Within HSE06, CdRh4Zn2Ge in P4/mmm is found to have a calculated band gap of 0.00 eV. Within HSE06, the (10-10) ScAuIn surface in P63/mmc (film thickness 4.1 Å) is found to have a calculated band gap of 0.00 eV. Within HSE06, the (11-20) surface of ULa2O6 in P-3m1 (3.9 Å film) is found to have a calculated band gap of 3.87 eV. Within r²SCAN, the (100) ZrNiSi surface in Imm2 (film thickness 7.8 Å) is found to have a calculated band gap of 0.00 eV. NbV3Mo2Si4 in Amm2 was studied in HISS, where its calculated band gap equals 0.00 eV. Within HSE06, Ba4Na4Se3SF4 in I4mm is found to have a calculated band gap of 3.87 eV. A film, in (100) orientation, of LaVO3 (with a thickness of about 8 Å) was studied in HSE06 (remark: not the ground state; doubtful), where its calculated band gap equals 2.04 eV. The (001) surface of CrNi4 in I4/m (5.2 Å film) was studied in r²SCAN, where its calculated band gap equals 0.00 eV. the (010) BiSO3F surface in P21/m (film thickness 14.2 Å) was studied in HSE12+SOC, where its calculated band gap equals 3.68 eV. HfZrC in P3m1 was studied in HSE06, where its calculated band gap equals 0.00 eV. the (110) Pt3Au surface in Pmmm (film thickness 6.9 Å) was studied in AM05, where its calculated band gap equals 0.00 eV. the (010) RuNi5Al6 surface in Cmmm (film thickness 12.3 Å) was studied in r²SCAN, where its calculated band gap equals 0.00 eV.